DFT results

compound & symmetry & case & method & remark & ²⁷Al isotropic hyperfine coupling constant [MHz] & axial part b of the aluminum-27 hyperfine interaction (A∥ = A$_{iso}$ + 2b) [MHz] \\
\hline
wurtzite AlN & P63mc & Ca on Al's site, charge 0, spin 1/2, about Cs symmetry, nucleus: Al with 4 N at 1.87 to 1.90 Å, 4.53 Å from the atom with the most spin, mean of 2 alike & r2SCAN on HSE06 geometries & the isotropic part lacks core polarization & 1.76 & 1.73 \\